Calculated properties

ZnPt₄La₂Si₃ (P4̄m2, tetragonal)
functional: r2SCAN meta-GGA
mass density: 10.84 g/cc
energy relative to the most stable decomposition products: -10 meV atom⁻¹
cohesion energy: 5.73 eV per atom
DOS at the Fermi level: 0.49 per eV per atom

Mo₂GdTlO₈ (Pbcn, orthorhombic)
functional: r2SCAN+U
mass density: 5.82 g/cc
energy relative to the most stable decomposition products: -25 meV atom⁻¹

ZnV₃ (Pm3̄n, cubic)
functional: r2SCAN meta-GGA
mass density: 6.54 g/cc
energy relative to the most stable decomposition products: 25 meV atom⁻¹
DOS at the Fermi level: 1.12 per eV per atom

Mo₃W₂Si₃ (Ibam, orthorhombic)
functional: r2SCAN meta-GGA
mass density: 10.80 g/cc
energy relative to the most stable decomposition products: 19 meV atom⁻¹
cohesion energy: 6.15 eV per atom
DOS at the Fermi level: 0.47 per eV per atom